Calculations on a cobalt substitutional on silicon in NiSi (Pnma) with RPBE yield a μ_Co of the defect atom (local, > 0 if aligned with the cell moment) of 1.71 μ_B. Calculations on a cobalt substitutional on aluminum in Al3Ti (I4/mmm) (the 4d Al site, D022 structure) with GGA-PBEsol (remark: it's magnetic in only some functionals) yield a μ_Co of the defect atom (local, > 0 if aligned with the cell moment) of 0.00 μ_B. Calculations on interstitial cobalt in Ni2Al3 (P-3m1) with RPBE (remark: it's magnetic in only some functionals) yield a μ_Co of the defect atom (local, > 0 if aligned with the cell moment) of 0.00 μ_B.